First-principles data

When Ti₂KCP in No. 99 (under biaxial strain of -0.75% in the (110) plane) is calculated with GGA-PBEsol, the strain energy is 0.887 meV/atom and the ⟨σ∥⟩ (tension positive) is -0.889 GPa.
We ran revPBE on a two-dimensional crystal of tungsten(IV) sulfide (remark: without LO-TO splitting) and found that its top zone-centre optical mode is 423 cm^-1.
When LuYSi₂O₇ in No. 5 is calculated with GGA-PBE, the electron effective mass is 0.49 mₑ.
When Y₃BePS₄ in No. 215 (under biaxial strain of -1.5% in the (001) plane) is calculated with GGA-PBE, the strain energy is 3.403 meV/atom and the ⟨σ∥⟩ (tension positive) is -1.525 GPa.
When NbZrHfN₃ in No. 164 (33% unlike-species pairs, P3̄m1 ordering) is calculated with PET-OMat-S (machine-learned potential), the formation energy per atom is -1.54 eV atom⁻¹.
When TaPtAs2I2 in Pm is calculated with DFT-LDA, the DOS near EF (about ±0.2 eV) is 0.409 states/eV per atom.
We ran GGA-PBEsol on AgNaO in No. 139 (input structure in space group I4/mmm) and found that its min. optical phonon freq. at Γ (imag. as negative) is 55.95 cm^-1, its mean electronic dielectric constant ε∞ is 4.670 and its n∞ (orientational average) is 2.161.
We ran MACE-MPA-0 (machine-learned potential) on cubic CsPbF3 in Pm-3m (-0.75% biaxial strain in the (001) plane) (remark: without LO-TO splitting) and found that its top zone-centre optical mode is 157 cm^-1.
When Ho3Ni2Al9 in Immm is calculated with GGA-PBE, the formation energy per atom is -0.51 eV atom⁻¹.
We ran GFN1-xTB (tight binding) on Si₂CGe in No. 156 (-0.75% [0001] uniaxial strain) and found that its DOS near EF (about ±0.4 eV) is 0.094 states/eV per atom, its strain energy is 0.566 meV/atom and its uniaxial stress (tension positive) is -1.695 GPa.
When GaPt₈Sc₂Sb in No. 160 (external pressure of 12 GPa) is calculated with GGA-PBEsol, the ΔV/V is -6.098 %.
When Zn₃Mg₂O₅ in No. 44 (under biaxial strain of +1.5% in the (010) plane) is calculated with rigid-ion Morse (force field), the strain energy is 3.510 meV/atom and the ⟨σ∥⟩ (tension positive) is 3.196 GPa.
When Ni₃FeB₂ in No. 42 is calculated with GGA-PBEsol (remark: not the ground state), the magnetic moment per atom is 0.30 Bohr magnetons per atom.
We ran r²SCAN+rVV10 on NaB in P63/mmc and found that its average volume per atom is 14.9 Å³ per atom.
We ran r²SCAN on B2 IrY in No. 221 and found that its computed band gap is 0.00 eV.
We ran GGA-PBE on MoW in No. 67 (under biaxial strain of -0.75% in the (001) plane) and found that its DOS near EF (about ±0.2 eV) is 0.545 states/eV per atom, its average Fermi velocity is 7.466 10⁵ m/s, its strain energy is 2.523 meV/atom and its ⟨σ∥⟩ (tension positive) is -3.809 GPa.
We ran EAM (force field) on Al₁₀MoW in No. 149 (+2% [112̄0] uniaxial strain) and found that its average volume per atom is 17.1 Å³ per atom.
When Y₂GeSiO₇ in No. 8 (under biaxial strain of -1% in the (001) plane) is calculated with WC, the electron effective mass is 0.47 mₑ.
We ran rSCAN on Ta3WSe8 in Cmmm (remark: doubtful: it includes the strain energy of another functional's geometry) and found that its formation energy per atom is -0.58 eV atom⁻¹.
In experiments on AgAlTe2 (I-42d), the band gap is 2.27 eV. We ran HSE on silver aluminum ditelluride in No. 122 and found that its computed smallest direct gap is 2.109 eV.
We ran GGA-PBEsol on Al₂PtNb in No. 26 and found that its DOS near EF (about ±0.2 eV) is 0.544 states/eV per atom.
When ZrMnKF₇ in No. 63 is calculated with r²SCAN, the computed band gap on the k-point mesh, which may exceed the true gap (0 if below 0.1 eV) is 3.81 eV.
When luzonite Ga3AlAs4 in P-43m (+2.4% biaxial strain in the (001) plane, other dimensions held) is calculated with r²SCAN, the average nearest-neighbor distance is 2.497 Å, the shortest bond length from Ga to its first coordination sphere is 2.500 Å and the first-shell Ga bond distance (max.) is 2.501 Å.
When α-NaS in P-62m (-2% uniaxial strain along [1-100]) is calculated with PBE+D4, the electron effective mass is 0.38 mₑ.